Simulation summary

scandium zinc silicide (Sc₄Zn₃Si) in R3̄m, (101̄0) surface plane, 5.4 Å slab; PBEsol; γ_surf: 1.56 J/m2
CdZn4S5 in Imm2, (100) surface, 5.8 Å film; r²SCAN; γ_surf: 0.55 J/m2
titanium silicide (Ti₅Si) in Cmmm, (100) surface plane, 7.8 Å slab; PBEsol; γ_surf: 1.89 J/m2
Sc5Al3 in I4/mmm, (100) surface, 6.5 Å film; PBEsol; γ_surf: 1.39 J/m2
Cs2TiF6 in Fm-3m, (110) surface, 6.4 Å film; HSE06; γ_surf: 0.12 J/m2
Rh₂Sn intermetallic in Pnma, (110) surface plane, 6.7 Å slab; PET-OMAD-S (machine-learned potential); γ_surf: 1.68 J/m2
iridium bismuth antimonide (IrBiSb) in P2₁/c, (100) surface plane, 6.1 Å slab; r²SCAN; γ_surf: 0.86 J/m2
La6PAs5 in C2/m, (010) surface, 12.9 Å film; PBEsol; γ_surf: 1.20 J/m2